* AlBN2 [R3m, No. 160], -3% biaxial strain in the (11-20) plane, other dimensions held: PBE0@PBE calculated direct gap Eg,dir 6.009 eV